Compound; Method; F-H distance (new bond in the second product) [Å]; F-H Mayer bond order (new bond in the second product); Hirshfeld charge on the F in the second product [e]
gas-phase reaction between SiHCl₃ and atomic F yielding SiCl₃ and HF by abstraction; ωB97X-D3(BJ); 0.93; 0.97; -0.22